Calculated properties

Ni$_{2}$CoIrSi$_{4}$ [Pm, monoclinic]; GFN1-xTB (tight binding) (remark: doubtful: it relaxed to a cell whose proportions differ from the given one's by over 8%); volume per atom 14 Å^3/atom
ordered Hf$_{0.25}$Zr$_{0.25}$Ti$_{0.5}$O$_{2}$ [C222, orthorhombic], under biaxial strain of +1.5% in the (001) plane, other dimensions fixed; PET-OMat-S (machine-learned potential); elastic strain energy 6.673 meV/atom; direction-averaged in-plane stress σ$_{ip}$ (positive for tension) 5.311 GPa
TiCs$_{4}$GeCl$_{12}$ [R$\bar{3}$m, rhombohedral]; DFT (LDA) (remark: doubtful); conduction-band effective mass 1.78 m_e
ScSbSe$_{2}$Te [R3m, rhombohedral]; PBE+D3(BJ); directionally averaged hole effective mass (harmonic mean) 0.786 m_e; G$_{VRH}$ 22.35 GPa; Hill-averaged Young's modulus 55.95 GPa; C$_{11}$ 82.71 GPa; C$_{12}$ 26.92 GPa
FeRuBi$_{2}$O$_{6}$ [Pmm2, orthorhombic], (100) plane strained biaxially by +1%; rev-vdW-DF2 (remark: doubtful); magnetic moment per atom 0.3 μB/atom
CuPt-ordered GaAlAs2 [R3m], -1.5% uniaxial strain along [0001]; DFT-PBEsol; directionally averaged hole effective mass (harmonic mean) 0.158 m_e; elastic strain energy 2.053 meV/atom; stress along the uniaxial loading direction (positive for tension) -1.893 GPa
ordered Zr$_{1.5}$Ti$_{1.5}$C$_{2}$ [P3m1, trigonal]; DFT (LDA) (remark: doubtful); mean density of states in a window of roughly ±0.2 eV centred on E$_{F}$ 0.254 states/eV per atom
Ga$_{3}$P$_{2}$Sb [P3m1, trigonal]; PET-OMAD-S+D3(BJ) (machine-learned potential); heat of formation -0.2 eV atom⁻¹